Calculated properties

| crystal | case | method | remark | result |
|---|---|---|---|---|
| pristine am-Al₂O₃ surface | surface Al atom (bonded to 5 O, and to O of the adsorbate; 0.9 Å below the adsorbate-free surface's top heavy atom) beside intact adsorbed acetylacetone (enol), coverage 0.90 per nm² | r²SCAN ΔSCF on r²SCAN+rVV10 geometries | one small patch, and a learned potential made the glass; its calibration, in a metal, may not carry over; at best metastable, as a reacted form is lower | Al 2p3/2 binding energy (referenced to the vacuum level of the adsorbate-free surface, calibrated to one measured line) 80.24 eV |
| gas-phase ligand exchange PtH(CH3)2Cp + SiH4 → PtH2(CH3)Cp + SiH3CH3 | - | transition-state theory with Eckart tunneling on PW6B95-D3(BJ)//ωB97X-D3(BJ) | not checked against measurements | common logarithm of the high-pressure limiting rate coefficient in cm³ molecule⁻¹ s⁻¹ at 100 °C -41.1; common logarithm of the high-pressure limiting rate coefficient in cm³ molecule⁻¹ s⁻¹ at 200 °C -35.4; common logarithm of the high-pressure limiting rate coefficient in cm³ molecule⁻¹ s⁻¹ at 300 °C -31.7; common logarithm of the high-pressure limiting rate coefficient in cm³ molecule⁻¹ s⁻¹ at 400 °C -29.1 |